First-principles data

MACE-MPA-0 (machine-learned potential) predicts that orthorhombic La₃TaO₇ (Cmmm) has a volume per atom of 15.5 A^3/atom. DFT-PBE gives Li6BiAs (P4/mmm) a m_h* (harmonic average over directions) of 0.269 m₀, a G_VRH of 25.97 GPa, an E_Hill of 61.64 GPa, an elastic constant C11 of 83.88 GPa and an elastic constant C12 of -10.71 GPa.